Calculated properties

Formula; Symmetry; Theory; Result
CsRb2LuI6; R3; SOGGA; "stiffness matrix element C33 8.69 GPa; stiffness matrix element C44 4.35 GPa; ν (Hill average) 0.365; aggregate compressional wave velocity VP 1.801 km s⁻¹; isotropic aggregate VS 0.831 km s⁻¹; θD^el 75.23 K"
trigonal Cs2LiRhCl6; P-3m1; DFT (PBEsol); "stiffness matrix element C33 31.58 GPa; stiffness matrix element C44 3.43 GPa; ν (Hill average) 0.277; aggregate compressional wave velocity VP 2.469 km s⁻¹; isotropic aggregate VS 1.371 km s⁻¹; θD^el 152.7 K"
AuNiSn; P4/nmm; DFT (PBEsol); "stiffness matrix element C33 219.3 GPa; stiffness matrix element C44 14.89 GPa; direction-averaged ωp 5.927 eV; ωp (basal plane) 5.801 eV; bare c-axis plasma frequency ωp,c 6.171 eV; orientationally averaged ρλ figure of merit 9.162 10⁻¹⁶ Ω m²"
tetragonal WRh5Al4; P4/mmm; DFT (PBEsol); "stiffness matrix element C33 342.9 GPa; stiffness matrix element C44 146.0 GPa; ν (Hill average) 0.269; aggregate compressional wave velocity VP 6.346 km s⁻¹; isotropic aggregate VS 3.567 km s⁻¹; θD^el 498.0 K"
trigonal Mg2Ti4CN; P-3m1; DFT (PBEsol); "stiffness matrix element C33 200.1 GPa; stiffness matrix element C44 35.72 GPa; ν (Hill average) 0.259; aggregate compressional wave velocity VP 7.120 km s⁻¹; isotropic aggregate VS 4.063 km s⁻¹; θD^el 548.0 K"
hexagonal Ti4ZnInC2; P-6m2; DFT (PBEsol); "stiffness matrix element C33 240.7 GPa; stiffness matrix element C44 45.01 GPa; ν (Hill average) 0.266; aggregate compressional wave velocity VP 6.337 km s⁻¹; isotropic aggregate VS 3.578 km s⁻¹; θD^el 490.9 K"
tetragonal Sr2InO4; I4/mmm; HSE06 hybrid DFT; "stiffness matrix element C33 207.0 GPa; stiffness matrix element C44 46.12 GPa; ν (Hill average) 0.293; aggregate compressional wave velocity VP 5.676 km s⁻¹; isotropic aggregate VS 3.070 km s⁻¹; θD^el 411.3 K"
TiV2TaC4; R3m; DFT (PBEsol); "stiffness matrix element C33 549.7 GPa; stiffness matrix element C44 238.5 GPa; ν (Hill average) 0.219; aggregate compressional wave velocity VP 8.549 km s⁻¹; isotropic aggregate VS 5.128 km s⁻¹; θD^el 794.8 K"
tetragonal K2TeO4; I-42m; DFT-LDA; "stiffness matrix element C33 18.38 GPa; stiffness matrix element C44 1.94 GPa; ν (Hill average) 0.431; aggregate compressional wave velocity VP 3.061 km s⁻¹; isotropic aggregate VS 1.068 km s⁻¹; θD^el 124.9 K"
trigonal SnPbSi; P-3m1; HSE06 hybrid DFT; "stiffness matrix element C33 94.51 GPa; stiffness matrix element C44 22.59 GPa; ν (Hill average) 0.283; aggregate compressional wave velocity VP 3.460 km s⁻¹; isotropic aggregate VS 1.904 km s⁻¹; θD^el 200.1 K"
tetragonal Hf2TiInC; P4/mmm; DFT (PBEsol); "stiffness matrix element C33 285.9 GPa; stiffness matrix element C44 82.73 GPa; direction-averaged ωp 3.158 eV; ωp (basal plane) 3.358 eV; bare c-axis plasma frequency ωp,c 2.716 eV; orientationally averaged ρλ figure of merit 15.84 10⁻¹⁶ Ω m²"
tetragonal Pb4GeTe5; I4/mmm; DFT (PBEsol); "stiffness matrix element C33 130.6 GPa; stiffness matrix element C44 15.08 GPa; ν (Hill average) 0.241; aggregate compressional wave velocity VP 3.235 km s⁻¹; isotropic aggregate VS 1.889 km s⁻¹; θD^el 196.5 K"
LaV2Si2C; P4/mmm; DFT (PBEsol); "stiffness matrix element C33 267.8 GPa; stiffness matrix element C44 115.9 GPa; ν (Hill average) 0.210; aggregate compressional wave velocity VP 7.437 km s⁻¹; isotropic aggregate VS 4.505 km s⁻¹; θD^el 600.4 K"
tetragonal Nb5Mo; P4/mmm; DFT (PBEsol); "stiffness matrix element C33 288.7 GPa; stiffness matrix element C44 27.86 GPa; ν (Hill average) 0.396; aggregate compressional wave velocity VP 5.294 km s⁻¹; isotropic aggregate VS 2.198 km s⁻¹; θD^el 287.5 K"
tetragonal CsRbCa2AsSb; P4mm; DFT-LDA; "stiffness matrix element C33 36.66 GPa; stiffness matrix element C44 6.32 GPa; ν (Hill average) 0.289; aggregate compressional wave velocity VP 3.137 km s⁻¹; isotropic aggregate VS 1.709 km s⁻¹; θD^el 171.5 K"
tetragonal Y2CuAgC; P4/mmm; HSE06 hybrid DFT; "stiffness matrix element C33 183.1 GPa; stiffness matrix element C44 28.08 GPa; ν (Hill average) 0.311; aggregate compressional wave velocity VP 4.803 km s⁻¹; isotropic aggregate VS 2.517 km s⁻¹; θD^el 313.5 K"
tetragonal ZrTiLiIn; P4mm; DFT (PBEsol); "stiffness matrix element C33 114.1 GPa; stiffness matrix element C44 61.98 GPa; direction-averaged ωp 2.019 eV; ωp (basal plane) 2.017 eV; bare c-axis plasma frequency ωp,c 2.021 eV; orientationally averaged ρλ figure of merit 38.03 10⁻¹⁶ Ω m²"
trigonal Cs2YScS4; P-3m1; DFT (PBEsol); "stiffness matrix element C33 100.0 GPa; stiffness matrix element C44 27.70 GPa; ν (Hill average) 0.252; aggregate compressional wave velocity VP 4.537 km s⁻¹; isotropic aggregate VS 2.613 km s⁻¹; θD^el 290.6 K"
trigonal Mg2LaAs2; P-3m1; DFT (PBEsol); "stiffness matrix element C33 105.9 GPa; stiffness matrix element C44 51.27 GPa; ν (Hill average) 0.255; aggregate compressional wave velocity VP 4.987 km s⁻¹; isotropic aggregate VS 2.860 km s⁻¹; θD^el 329.8 K"
AuCoS2; R-3m; DFT (PBEsol); "stiffness matrix element C33 371.3 GPa; stiffness matrix element C44 26.30 GPa; ν (Hill average) 0.337; aggregate compressional wave velocity VP 4.800 km s⁻¹; isotropic aggregate VS 2.378 km s⁻¹; θD^el 313.7 K"
tetragonal B7N4P3; I-4m2; DFT (PBEsol); "stiffness matrix element C33 513.7 GPa; stiffness matrix element C44 253.0 GPa; ν (Hill average) 0.155; Vickers hardness predicted by an empirical model 34.39 GPa; aggregate compressional wave velocity VP 13.01 km s⁻¹; isotropic aggregate VS 8.309 km s⁻¹"
tetragonal Co3ZnAl2; P4/mmm; HSE06 hybrid DFT; "stiffness matrix element C33 321.4 GPa; stiffness matrix element C44 155.1 GPa; ν (Hill average) 0.217; aggregate compressional wave velocity VP 7.103 km s⁻¹; isotropic aggregate VS 4.268 km s⁻¹; θD^el 627.5 K"
rhombohedral Mg4Rh3Ir; R-3m; DFT (PBEsol); "stiffness matrix element C33 253.0 GPa; stiffness matrix element C44 55.74 GPa; ν (Hill average) 0.295; aggregate compressional wave velocity VP 5.092 km s⁻¹; isotropic aggregate VS 2.745 km s⁻¹; θD^el 372.8 K"
rhombohedral K4ZnSb2; R-3m; DFT (PBEsol); "stiffness matrix element C33 34.59 GPa; stiffness matrix element C44 2.64 GPa; ν (Hill average) 0.313; aggregate compressional wave velocity VP 2.833 km s⁻¹; isotropic aggregate VS 1.478 km s⁻¹; θD^el 142.1 K"